First-principles data

Crystal & Space group & experimental value & Functional & Result \\
\hline
AgInTe$_2$ (silver indium telluride) & R3m & AgInTe2 (chalcopyrite, I-42d): bulk modulus = 29.6 GPa & r2SCAN+rVV10 & bulk modulus 42 GPa \\
CaGa$_2$Pt$_2$Ti & P$\bar{3}$m1 & - & r²SCAN & energy of formation -0.93 eV per atom \\
Ba$_6$I$_3$IrTe$_2$ & C2/m & - & r2SCAN+rVV10 & mean Bader charge (Ba) 1.27 e; mean Bader charge (Ir) -2.26 e; mean Bader charge (Te) -1.42 e; mean Bader charge (I) -0.85 e \\
Ca2MnCu3Ge4 & P-4m2 & - & r²SCAN & bulk modulus 83 GPa \\